Simulation summary

adsorbate-free TiN(100), ordered monolayer of the thiol C4H10S (R-SH → RS* + ½ H2, R = butyl), coverage 3.74 molecules nm⁻², 1 per surface cell by rev-vdW-DF2 (remark: not checked against measurements) => average reaction energy per adsorbate (uncoated surface and gas as reference, negative = favourable) -1.41 eV, monolayer formation energy per unit area from the uncoated surface and the gas (negative if favourable) -5.3 eV/nm², work function of the bare surface 3.20 eV
gaseous Mn(CO)2, name: dicarbonylmanganese by B2GP-PLYP-D3(BJ)//ωB97X-D3(BJ) (remark: this method's mean absolute error is over its lab check's limit; spin-contaminated) => AIE 6.50 eV
bare (0001) face of ruthenium, reaction Ru(dmpd)2 → C14H21Ru* + H* (by C-H scission; Ru(dmpd)2 = bis(2,4-dimethylpentadienyl)ruthenium) at a full inhibitor layer of bis(dimethylamino)dimethylsilane (bound by SiMe2(NMe2)2 → SiC6H17N2* + ½ H2; 1.9 per nm²), lateral cell area: 1.57 nm² by r2SCAN+rVV10 (remark: the inhibitors move aside, over an unknown barrier) => dTS(C–H), reacting atoms 1.87 Å, dTS(H–Ru), reacting atoms 2.46 Å, dTS(C–Ru), reacting atoms 3.34 Å
α-cristobalite SiO2(101) terminated by 4.9 non-geminal single silanol groups per nm², reaction O-H* + SiCl4 → O-SiCl3* + HCl (first ligand exchange), 1.63 nm² slab cell by RPBE//r2SCAN+rVV10 (remark: not checked against measurements) => ΔE_ads before reaction (negative if bound) 0.25 eV, energy of reaction between isolated reactants and isolated products -0.06 eV, product-complex energy relative to the separated reactants (products adsorbed, not yet desorbed) -0.16 eV, energy needed to release the adsorbed product into the gas phase 0.10 eV
gas-phase dissociation GeCl2(OEt)⁻ → GeCl2⁻ + OEt by ωB97M-V//ωB97X-D3(BJ) (remark: not checked against measurements; a structure keeps a stray imaginary mode) => fragmentation energy at 0 K 3.73 eV
gaseous SiMe2 by PBE0-D3(BJ) => molecular dipole 1.38 D, HOMO energy level -5.96 eV, calculated HOMO–LUMO gap 3.87 eV, zero-point correction 186.0 kJ mol⁻¹, standard entropy S° at 298 K 302 J/(mol K), harmonic IR peak position of the most intense band 660 cm^-1
interstitial H in amorphous InGaZnO4, 168-atom sample no. 1, Fermi level at the conduction band minimum, against ½H2 by HISS (remark: a learned potential made the glass; not checked against measurements) => formation energy of the most favorable site in the +1 charge state -0.87 eV, E_form at the most stable site (q = -1, hydride only for q = -1) 0.15 eV
adsorbate-free W (110) facet, C atom (bonded to 2 C, and to 3 W of the surface; one of 2 alike) of intact adsorbed 3-hexyne, coverage 0.88 × 10¹⁴ cm⁻² by r2SCAN on r2SCAN+rVV10 geometries => initial-state Bader charge of C (no core hole) -0.62 e, Bader charge on core-ionised C, counting the hole's positive charge -1.37 e, gain in QTAIM electron population of the adsorbate due to the core hole (exaggerates the charge transfer) 0.91
a-HfO2 (6.7 OH/nm²), Cl atom (bonded to Zr) of intact adsorbed ZrCl4, coverage 0.84 × 10¹⁴ cm⁻² by PBEsol ΔSCF on r2SCAN+rVV10 geometries (remark: its lab check passed, but had no case like this; one small patch, and a learned potential made the glass; a bond of the surface opens) => Cl 2p3/2 binding energy (referenced to the vacuum level of the adsorbate-free surface, calibrated to one measured line) 202.98 eV
(100)-oriented bcc Mo surface annealed after dosing with 8.2 N atoms per nm² at random positions, 2 structures sampled and averaged, surface repeat unit of 159 Å² by r2SCAN + Boltzmann transport (remark: this method missed its lab check; the bare face reconstructs in this cell) => fraction of drift momentum lost in surface scattering, 1 - p (0 if specular) 0.656, resistivity size-effect coefficient per surface, Δρ × t, thick-film limit 8.39 μΩ cm nm
silicon (space group No. 227), ordered alloy with Sn substituting for 1 of 32 Si atoms, I-43m Si31Sn cell, zero net charge, [111] tensile loading, transverse and shear stresses relaxed by r2SCAN meta-GGA => transverse strain ε_[1-10] under an applied tensile strain of 15% -1.5 %, transverse strain ε_[1-10] under an applied tensile strain of 17.5% -1.7 %, transverse strain ε_[1-10] under an applied tensile strain of 20% -1.8 %, transverse strain ε_[1-10] under an applied tensile strain of 22.5% -1.7 %
uncovered Cu(111) substrate, one impact of a neutral 25 eV Ar atom, incident along the normal, on a line that passes 0.71 Å from Cu at the top and 1.90 Å from Cu at the top, slab at 0 K by r2SCAN molecular dynamics (remark: not checked against measurements; one trajectory, not a mean) => Ar kinetic energy after reflection 5.26 eV, fraction of incident energy retained by the reflected Ar 21.0 %, angle between the outgoing direction of the reflected Ar and the surface normal 28 deg, scattering angle of reflected Ar relative to the incident direction 152 deg
GaN(10-10) surface terminated by one NH2 per top-layer Ga and one H per top-layer N, reaction N-H* + MoO2Cl2 → N-MoO2Cl* + HCl (first ligand exchange), 0.99 nm² slab cell by r2SCAN+rVV10 (remark: not checked against measurements) => ΔE_ads before reaction (negative if bound) -1.74 eV, energy of reaction between isolated reactants and isolated products -0.18 eV, E_rxn at the most stable site found (separated products vs. separated reactants) -0.52 eV, product-complex energy relative to the separated reactants (products adsorbed, not yet desorbed) -1.72 eV, energy needed to release the adsorbed product into the gas phase 1.54 eV
wz-AlN with a cation-site In concentration of 33.3%, (0001) film, +1% epitaxial strain, one Al32In16N48 SQS supercell by r2SCAN meta-GGA (remark: not checked against measurements) => piezoelectrically stiffened longitudinal sound velocity along the c axis 8.28 km s⁻¹
interstitial H near the a-Al2O3/a-SiO2 interface, distance to interface 2 = 1.5 Å, in a-SiO2, CN(O) = 1 at q = +1, CN(Al) = 1 at q = -1, EF - E_VBM(a-Al2O3) = 0, μ referenced to H2 molecules by HISS (remark: one site in one model; its depth differs with its charge; not checked against measurements) => defect formation energy in charge state -1 4.99 eV
surface-fluorinated rutile TiO2(110) with F coverages of 5.2 nm⁻² (terminal) and 5.2 nm⁻² (bridging), etch step *TiF + *O + HF(g) + HF(g) → *TiF-F + *O-H + HF(g) (HF splitting its H-F bond over TiF and O, with a second HF as the proton's relay), lateral cell area of 1.15 nm² by rev-vdW-DF2//r2SCAN+rVV10 (remark: not checked against measurements; sensitive to the slab's thickness; the surface is metastable, as it has a lower form) => initial-state coadsorption energy E_coads for both molecules (negative values indicate binding) -0.56 eV, E_rxn, isolated reactants to isolated products 0.73 eV, final-state energy before desorption, relative to the separated reactants 0.40 eV